TM gives VNbTa₂O₁₀ (P4̄m2) (remark: doubtful) an electron effective mass of 1.01 m₀. HSE06 gives ordered Hg₀.₅Zn₀.₅Se₀.₅Te₀.₅ (P3m1) a calculated energy gap between occupied and unoccupied states of 0.167 eV. r²SCAN gives the (100) surface of Pt2AuAg8 (C2/m) (21.0 Å film) a mean NN distance of 2.796 Å, a z_max − z_min of the slab's atomic positions of 20.17 Å and a separation of the closest pair of atoms of 2.671 Å. MS-PBEl gives Ge_B in NaBC (P6̄m2) (1 out of 12) (remark: doubtful) a cell spin magnetic moment of 0.188 μB and a highest spin moment of any atom of 0.019 μB.